Simulation summary

transition-state theory with Eckart tunneling on r²SCAN-D4//ωB97X-D3(BJ) run on the gas-phase reaction CH3CH2SH + Si(O)(OSiH3)3 → CH2CH2SH + Si(OH)(OSiH3)3, second reactant: a molecular model of a non-bridging oxygen, which is an Si-O radical; surface modeled: silica (remark: not checked against measurements; overstated, as the saddle lies below the reactants) finished: log10 of the high-pressure-limit rate constant (cm³ molecule⁻¹ s⁻¹) at 100 °C = -12.3, log10 of the high-pressure-limit rate constant (cm³ molecule⁻¹ s⁻¹) at 200 °C = -13.3, log10 of the high-pressure-limit rate constant (cm³ molecule⁻¹ s⁻¹) at 300 °C = -13.9, log10 of the high-pressure-limit rate constant (cm³ molecule⁻¹ s⁻¹) at 400 °C = -14.2
transition-state theory with Eckart tunneling on CCSD(T)//ωB97X-D3(BJ) run on reaction MoO2F2(g) + SiH2Cl2(g) → MoO2(SiHCl2)F(g) + HF(g) (remark: not checked against measurements; its basis overbinds saddles with such heavy atoms, so the barrier is probably too low) finished: log10 of the high-pressure-limit rate constant (cm³ molecule⁻¹ s⁻¹) at 100 °C = -38.1, log10 of the high-pressure-limit rate constant (cm³ molecule⁻¹ s⁻¹) at 200 °C = -33.0, log10 of the high-pressure-limit rate constant (cm³ molecule⁻¹ s⁻¹) at 300 °C = -29.7, log10 of the high-pressure-limit rate constant (cm³ molecule⁻¹ s⁻¹) at 400 °C = -27.4
transition-state theory with Eckart tunneling on PW6B95-D3(BJ)//ωB97X-D3(BJ) run on gas-phase oxidative addition Rh(hfac)(CO) + NH3 → RhH(hfac)(NH2)(CO), hfac: hexafluoroacetylacetonate (remark: the same calculation in ωB97M-V missed its lab check on rates; may be far slower at low pressure; the pair may be trapped as a complex) finished: log10 of the high-pressure-limit rate constant (cm³ molecule⁻¹ s⁻¹) at 100 °C = -14.8, log10 of the high-pressure-limit rate constant (cm³ molecule⁻¹ s⁻¹) at 200 °C = -14.7, log10 of the high-pressure-limit rate constant (cm³ molecule⁻¹ s⁻¹) at 300 °C = -14.6, log10 of the high-pressure-limit rate constant (cm³ molecule⁻¹ s⁻¹) at 400 °C = -14.4
transition-state theory with Eckart tunneling on PBE0-D3(BJ)//ωB97X-D3(BJ) run on gas-phase ligand exchange Ni(CH2CHCH2)Cp + SiH3N(CH3)2 → Ni(N(CH3)2)Cp + SiH3CH2CHCH2 (remark: not checked against measurements; needs a change of spin, so may be far slower) finished: log10 k (k in cm³ molecule⁻¹ s⁻¹, 100 °C, triplet path, high-pressure limit) = -30.2, log10 k (k in cm³ molecule⁻¹ s⁻¹, 200 °C, triplet path, high-pressure limit) = -27.1, log10 k (k in cm³ molecule⁻¹ s⁻¹, 300 °C, triplet path, high-pressure limit) = -25.1, log10 k (k in cm³ molecule⁻¹ s⁻¹, 400 °C, triplet path, high-pressure limit) = -23.6
transition-state theory with Eckart tunneling on CCSD(T)//ωB97X-D3(BJ) run on vapor-phase ligand metathesis of RhCl(CO)2 with AlH(CH3)2 giving RhH(CO)2 and Al(CH3)2Cl (remark: not checked against measurements; in ωB97M-V at 300 °C it's limited by collisions, so only an upper bound; overstated, as the saddle lies below the reactants; the pair may be trapped as a complex; its basis overbinds saddles with such heavy atoms, so the barrier is probably too low) finished: log10 of the high-pressure-limit rate constant (cm³ molecule⁻¹ s⁻¹) at 100 °C = -9.5, log10 of the high-pressure-limit rate constant (cm³ molecule⁻¹ s⁻¹) at 200 °C = -9.4, log10 of the high-pressure-limit rate constant (cm³ molecule⁻¹ s⁻¹) at 300 °C = -9.4, log10 of the high-pressure-limit rate constant (cm³ molecule⁻¹ s⁻¹) at 400 °C = -9.4
transition-state theory with Eckart tunneling on CCSD(T)//ωB97X-D3(BJ) run on the gas-phase oxidative addition Rh(CH2CHCH2)(CO)2 + HI → RhH(CH2CHCH2)I(CO)2 (remark: the same calculation in ωB97M-V missed its lab check on rates; part of the path wasn't followed, so the barrier may be higher; overstated, as the saddle lies below the reactants; may be far slower at low pressure; its basis overbinds saddles with such heavy atoms, so the barrier is probably too low) finished: log10 of the high-pressure-limit rate constant (cm³ molecule⁻¹ s⁻¹) at 100 °C = -12.5, log10 of the high-pressure-limit rate constant (cm³ molecule⁻¹ s⁻¹) at 200 °C = -12.7, log10 of the high-pressure-limit rate constant (cm³ molecule⁻¹ s⁻¹) at 300 °C = -12.9, log10 of the high-pressure-limit rate constant (cm³ molecule⁻¹ s⁻¹) at 400 °C = -12.9
transition-state theory with Eckart tunneling on r²SCAN-D4//ωB97X-D3(BJ) run on gas-phase protolysis NiCp2 + HI → NiCpI + CpH (remark: the same calculation in ωB97M-V missed its lab check on rates) finished: log10 of the high-pressure-limit rate constant (cm³ molecule⁻¹ s⁻¹) at 100 °C = -20.5, log10 of the high-pressure-limit rate constant (cm³ molecule⁻¹ s⁻¹) at 200 °C = -18.9, log10 of the high-pressure-limit rate constant (cm³ molecule⁻¹ s⁻¹) at 300 °C = -17.7, log10 of the high-pressure-limit rate constant (cm³ molecule⁻¹ s⁻¹) at 400 °C = -16.9
transition-state theory with Eckart tunneling on PW6B95-D3(BJ)//ωB97X-D3(BJ) run on gas-phase oxidative addition of H2 to Fe(CO)4 to form FeH2(CO)4 (remark: the same calculation in ωB97M-V missed its lab check on rates; in ωB97M-V at 300 °C it's limited by collisions, so only an upper bound; needs a change of spin, so may be far slower; overstated, as the saddle lies below the reactants; may be far slower at low pressure) finished: log10 of the high-pressure-limit rate constant (cm³ molecule⁻¹ s⁻¹) for the singlet pathway at 100 °C = -8.9, log10 of the high-pressure-limit rate constant (cm³ molecule⁻¹ s⁻¹) for the singlet pathway at 200 °C = -9.4, log10 of the high-pressure-limit rate constant (cm³ molecule⁻¹ s⁻¹) for the singlet pathway at 300 °C = -10.0, log10 of the high-pressure-limit rate constant (cm³ molecule⁻¹ s⁻¹) for the singlet pathway at 400 °C = -10.4